Simulation summary

compound; symmetry; theory; result
C16H28CoN10O10; P-1; r2SCAN+rVV10; "N 2p electron count per atom (filled states) 3.0; mean energy of the filled nitrogen 2p states measured from the valence band edge -5.61 eV; H 1s electron count per atom (filled states) 0.5; mean energy of the filled hydrogen 1s states measured from the valence band edge -7.85 eV"
LiSr2TaN3F; Pbca; r2SCAN; "mean atoms-in-molecules (AIM) charge on Li 0.89 e; mean atoms-in-molecules (AIM) charge on Sr 1.53 e; mean atoms-in-molecules (AIM) charge on Ta 2.35 e; mean atoms-in-molecules (AIM) charge on N -1.80 e; mean atoms-in-molecules (AIM) charge on F -0.90 e"
clinopyroxene NaScGe2O6; -; r2SCAN; C46 4.1 GPa
Ca2TeI2; R-3m; r2SCAN+rVV10; "Te 5s electron count per atom (filled states) 1.8; mean energy of the filled tellurium 5s states measured from the valence band edge -9.70 eV; Te 5p electron count per atom (filled states) 5.4; mean energy of the filled tellurium 5p states measured from the valence band edge -1.22 eV; I 5p electron count per atom (filled states) 5.7; mean energy of the filled iodine 5p states measured from the valence band edge -1.78 eV"
La6AmO12; R-3; r2SCAN; volume per atom 16.6 Å3/atom
Sc3MnRh4; R-3m; r2SCAN; "C11 247 GPa; C12 111 GPa; C13 108 GPa; C33 247 GPa; C44 70.9 GPa; C14 0.9 GPa"
Sc6PtBi2; P-62m; r2SCAN; E_form -0.78 eV/atom
Ni8GaAs2; Immm; r2SCAN; E_form -0.21 eV/atom